[r²SCAN+U, with Eu²⁺ and U = 5 eV] europium dibromide (EuBr2) [No. 62]: lowest-lying empty 4f level position calculated with r2SCAN + Hubbard U = 11.3 eV, uppermost filled 4f level position calculated with r2SCAN + Hubbard U = 0.8 eV
[r²SCAN+U, with Eu²⁺ and U = 5 eV] Eu2PdTl [P4/mmm]: lowest-lying empty 4f level position calculated with r2SCAN + Hubbard U = 8.7 eV, uppermost filled 4f level position calculated with r2SCAN + Hubbard U = -1.7 eV
[r²SCAN+U, with Eu²⁺ and U = 5 eV] EuSi(PO4)2 [No. 81]: lowest-lying empty 4f level position calculated with r2SCAN + Hubbard U = 12.8 eV, uppermost filled 4f level position calculated with r2SCAN + Hubbard U = 2.3 eV
[r²SCAN+U, with Eu²⁺ and U = 5 eV] LiEuAlO3 [No. 9]: lowest-lying empty 4f level position calculated with r2SCAN + Hubbard U = 12.4 eV, uppermost filled 4f level position calculated with r2SCAN + Hubbard U = 2.1 eV
[r²SCAN+U, with Eu²⁺ and U = 5 eV] EuNiIr [No. 74]: lowest-lying empty 4f level position calculated with r2SCAN + Hubbard U = 8.7 eV, uppermost filled 4f level position calculated with r2SCAN + Hubbard U = -0.9 eV
[r²SCAN+U, with Eu²⁺ and U = 5 eV] EuSeO3 [No. 11]: lowest-lying empty 4f level position calculated with r2SCAN + Hubbard U = 12.8 eV, uppermost filled 4f level position calculated with r2SCAN + Hubbard U = 2.1 eV
[r²SCAN+U, with Eu²⁺ and U = 5 eV] europous sulfate (EuSO4) [No. 62]: lowest-lying empty 4f level position calculated with r2SCAN + Hubbard U = 13.4 eV, uppermost filled 4f level position calculated with r2SCAN + Hubbard U = 2.4 eV
[r²SCAN+U, with Eu²⁺ and U = 5 eV] Eu2Bi2S5 [P-3m1]: lowest-lying empty 4f level position calculated with r2SCAN + Hubbard U = 10.2 eV, uppermost filled 4f level position calculated with r2SCAN + Hubbard U = 0.1 eV
[r²SCAN+U, with Eu²⁺ and U = 5 eV] Sr2Eu2Sb2O [No. 139]: lowest-lying empty 4f level position calculated with r2SCAN + Hubbard U = 9.1 eV, uppermost filled 4f level position calculated with r2SCAN + Hubbard U = -1.0 eV
[r²SCAN+U, with Eu²⁺ and U = 5 eV] SrEuF4 [No. 123]: lowest-lying empty 4f level position calculated with r2SCAN + Hubbard U = 15.5 eV, uppermost filled 4f level position calculated with r2SCAN + Hubbard U = 4.7 eV
[r²SCAN+U, with Eu²⁺ and U = 5 eV] Eu2BiAs [No. 166]: lowest-lying empty 4f level position calculated with r2SCAN + Hubbard U = 9.4 eV, uppermost filled 4f level position calculated with r2SCAN + Hubbard U = -0.8 eV
[r²SCAN+U, with Eu²⁺ and U = 5 eV] EuB2OF6 [No. 2]: lowest-lying empty 4f level position calculated with r2SCAN + Hubbard U = 13.4 eV, uppermost filled 4f level position calculated with r2SCAN + Hubbard U = 2.6 eV
[r²SCAN+U, with Eu²⁺ and U = 5 eV] LiEuInS3 [No. 63]: lowest-lying empty 4f level position calculated with r2SCAN + Hubbard U = 10.7 eV, uppermost filled 4f level position calculated with r2SCAN + Hubbard U = 0.4 eV
[r²SCAN+U, with Eu²⁺ and U = 5 eV] Eu(PF6)Cl [R3m]: lowest-lying empty 4f level position calculated with r2SCAN + Hubbard U = 12.7 eV, uppermost filled 4f level position calculated with r2SCAN + Hubbard U = 1.9 eV
[r²SCAN+U, with Eu²⁺ and U = 5 eV] Eu(OH)Cl [P3m1]: lowest-lying empty 4f level position calculated with r2SCAN + Hubbard U = 13.2 eV, uppermost filled 4f level position calculated with r2SCAN + Hubbard U = 2.7 eV
[r²SCAN+U, with Eu²⁺ and U = 5 eV] Eu2HF3 [No. 224]: lowest-lying empty 4f level position calculated with r2SCAN + Hubbard U = 11.9 eV, uppermost filled 4f level position calculated with r2SCAN + Hubbard U = 1.2 eV